SnTe (space group Pnma)
functional: r²SCAN+rVV10
lowest optical phonon at the zone centre (negative if imaginary): 21.11 cm⁻¹